DFT results

We ran PBEsol on B32 LiIn (r2SCAN-relaxed structure) (remark: the lattice has imaginary phonons at 295 K in one or more functionals) and found that its ballistic-limit conductance per cross-sectional area, current crossing the (001) plane is 0.234 ×10¹⁵ S/m², its ballistic-limit conductance per cross-sectional area, current crossing the (110) plane is 0.230 ×10¹⁵ S/m² and its ballistic-limit conductance per cross-sectional area, current crossing the (111) plane is 0.225 ×10¹⁵ S/m².

When CH₃CH(CH₃)NCHCHNC(CH₃)CH₃* → CH₃CH(CH₃)NCHCHNC(CH₂)CH₃* + H* on Al/Ni-terminated NiAl(110) is calculated with optB88-vdW//rev-vdW-DF2 (remark: not checked against measurements), the reaction energy at infinite separation of the adsorbed species is 0.34 eV.